Q: What does MS2 give for a neutral native lithium interstitial in Li2Si in No. 166 (24 atoms per supercell)?
A: The electronic DOS in a window of about ±0.4 eV centered on the Fermi energy is 0.197 states/eV per atom.

Task: estimate the DFT-r2SCAN result for the (110) surface of NiH in Fm-3m (6.5 Å film).
Answer: geometric slab thickness excluding atomic radii 5.055 Å and smallest interatomic separation 1.720 Å

Q: What does DFT-r2SCAN give for the (100) D022 vanadium trialuminide surface (9.4-Å-thick slab)?
A: The workfunction is 4.41 eV.

Q: What does DFT-r2SCAN give for a (111)-cut slab of nickel diarsenide (~10 Å thick)?
A: The workfunction is 4.91 eV.

Q: What does DFT-PBE give for the (11-20) NaNCO surface in No. 160 (5.2-Å-thick slab)?
A: The electron affinity χ is 1.49 eV.

Q: What does HSE06@PBE give for the (100) Ga4AlPAs4 surface in No. 44 (6.0-Å-thick slab)?
A: The computed minimum direct energy gap is 1.179 eV.

Q: What does DFT-PBEsol give for HgZnSeTe in P3m1 (remark: doubtful)?
A: The G_VRH is 17.06 GPa, the Hill Young's modulus EH is 46.05 GPa, the C11 is 72.92 GPa, the C12 is 42.62 GPa, the C13 is 33.31 GPa and the C33 is 95.78 GPa.

Task: estimate the DFT-PBEsol result for hafnium titanate in No. 51.
Answer: volume per atom 12.6 Å³ per atom

Task: estimate the DFT-PBE result for the (010) surface of TiMoAl6 in C2/m (3.8 Å film).
Answer: electronic DOS in a window of about ±0.2 eV centered on the Fermi energy 1.114 states/eV per atom

Q: What does DFT (LDA) give for the (11-20) NiAs-type nickel(II) sulfide surface (6.8-Å-thick slab)?
A: The workfunction is 5.00 eV.

Task: estimate the DFT-PBE result for the (010) Fe3Co2Ni surface in No. 65 (11.7-Å-thick slab).
Answer: workfunction 4.70 eV

Q: What does DFT-PBE give for the (010) surface of PtNiSn2 in Pnnm (7.1 Å film)?
A: The average nearest-neighbor distance is 2.615 Å, the geometric slab thickness excluding atomic radii is 5.427 Å and the smallest interatomic separation is 2.610 Å.

Q: What does DFT-r2SCAN give for the (11-20) Ge5Si2C3 surface in No. 160 (3.5-Å-thick slab)?
A: The workfunction is 4.85 eV.

Q: What does SCAN give for KNaLa2Ti4O12 in Imm2 (remark: doubtful)?
A: The hole eff. mass (directional harmonic avg.) is 1.260 mₑ.

Task: estimate the r2SCAN+D3(BJ) result for the (101) cupric oxide surface in No. 131 (5.0-Å-thick slab) (remark: doubtful: it includes the strain energy of another functional's geometry).
Answer: surface energy σ 0.91 J m-2

Task: estimate the DFT-PBEsol result for the (010) W3GeSi5 surface in No. 8 (6.8-Å-thick slab).
Answer: electronic DOS in a window of about ±0.2 eV centered on the Fermi energy 0.697 states/eV per atom